According to DFT-r2SCAN, Y substituting for Ba in rhombohedral NaBa$_3$RuO$_6$ (R$\bar{3}$c) (1 out of 12) (remark: not the ground state) has an a-axis lattice constant of 10.08 Å, a c-axis lattice parameter of 11.80 Å, an average distance from the dopant site to its 8 nearest neighbors of 2.564 Å and a volume change per atom of -2.158 %.
According to DFT-r2SCAN, orthorhombic CdHg$_6$SeTe$_6$ (Imm2) has an a-axis lattice constant of 4.610 Å, a lattice constant b of 32.24 Å, a c-axis lattice parameter of 6.502 Å, a density ρ of 7.426 g cm⁻³, an avg. NN distance r$_{NN}$ of 2.791 Å and a mean Te–neighbor distance (4 nearest neighbors) of 2.840 Å.
According to DFT-r2SCAN, Rh substituting for Os (site 2 of 2) in orthorhombic OsSi$_2$ (Cmce) (1 out of 8) has an a-axis lattice constant of 10.22 Å, a lattice constant b of 8.118 Å, a c-axis lattice parameter of 8.222 Å, an average distance from the dopant site to its 8 nearest neighbors of 2.487 Å and a volume change per atom of 0.635 %.
According to DFT-r2SCAN, tetragonal Rb$_2$NbSeCl$_5$ (I4mm) has an a-axis lattice constant of 7.139 Å and a c-axis lattice parameter of 10.31 Å.
According to DFT-r2SCAN, Ba₂AgCuTe₂F₂ (P-4m2) has an a-axis lattice constant of 4.502 Å and a c-axis lattice parameter of 9.511 Å.
At the DFT-r2SCAN level, rhombohedral Ti$_3$CrC$_4$ (R$\bar{3}$m) shows an a-axis lattice constant of 3.036 Å and a c-axis lattice parameter of 29.39 Å.
According to DFT-r2SCAN, Cu substituting for Ir (site 5 of 5) in Nb5Ir7 (Pmm2) (1 in 14) has an a-axis lattice constant of 2.827 Å, a lattice constant b of 13.66 Å, a c-axis lattice parameter of 4.821 Å, an average distance from the dopant site to its 12 nearest neighbors of 2.785 Å and a volume change per atom of -0.382 %.
According to DFT-PBEsol, Hg substituting for Al in Heusler NbCo2Al (Fm-3m) (1 in 8) has an a-axis lattice constant of 5.916 Å, an average distance from the dopant site to its 8 nearest neighbors of 2.658 Å and a volume change per atom of 1.046 %.
According to DFT-HSE06, Ni substituting for Al (6-fold site) in monoclinic CaAl$_2$SiO$_6$ (Cc) (1 out of 8) has an a-axis lattice constant of 9.684 Å, a lattice constant b of 8.654 Å, a c-axis lattice parameter of 5.290 Å, an average distance from the dopant site to its 6 nearest neighbors of 2.016 Å and a volume change per atom of 0.903 %.
At the DFT-r2SCAN level, Zn substituting for In (site 1 of 4) in triclinic In$_2$AlAs$_3$ (P1) (1 out of 12) shows an a-axis lattice constant of 4.185 Å, a lattice constant b of 8.408 Å, a c-axis lattice parameter of 9.390 Å, an average distance from the dopant site to its 4 nearest neighbors of 2.458 Å and a volume change per atom of -1.401 %.
According to DFT-PBEsol, tetragonal CrTiCN (P4mm) has an a-axis lattice constant of 2.945 Å, a c-axis lattice parameter of 8.288 Å, a density ρ of 5.817 g cm⁻³, an avg. NN distance r$_{NN}$ of 2.028 Å and a minimum nearest-neighbour distance of 1.935 Å.
According to r2SCAN+D3(BJ), monoclinic ordered HfS$_{0.25}$Se$_{1.5}$Te$_{0.25}$ (Cm) has an a-axis lattice constant of 14.21 Å, a lattice constant b of 3.765 Å and a c-axis lattice parameter of 13.03 Å.
According to DFT-PBEsol, Ga substituting for In in Mg3In2Sn3 (P-1) (1 in 8) has an a-axis lattice constant of 4.240 Å, a lattice constant b of 4.579 Å, a c-axis lattice parameter of 10.17 Å, an average distance from the dopant site to its 12 nearest neighbors of 3.196 Å and a volume change per atom of -0.991 %.
According to DFT-r2SCAN, tetragonal ordered Cd$_{0.25}$Hg$_{0.25}$Zn$_{0.5}$S (P$\bar{4}$2m) has an a-axis lattice constant of 5.598 Å and a c-axis lattice parameter of 5.733 Å.
At the DFT-r2SCAN level, Co substituting for Ta in trigonal TaSi$_2$ (P3$_2$12) (1 out of 9) shows an a-axis lattice constant of 4.725 Å, a c-axis lattice parameter of 6.561 Å, an average distance from the dopant site to its 10 nearest neighbors of 2.644 Å and a volume change per atom of -1.885 %.
According to DFT-r2SCAN, YInAl2 (P4/mmm) has an a-axis lattice constant of 4.394 Å, a c-axis lattice parameter of 4.312 Å, a density ρ of 5.139 g cm⁻³, an avg. NN distance r$_{NN}$ of 3.078 Å and a mean In–neighbor distance (12 nearest neighbors) of 3.088 Å.